Simulation summary

Within r2SCAN meta-GGA, the dilute limit of Cr doping in V3GaC (Cmcm) is found to have a solution energy of Cr on the V site of 0.67 eV, a ΔH_sol(Cr on V site) at saturation of 0.67 eV and a ΔV per Cr-for-V substitution of 0.7 Å^3.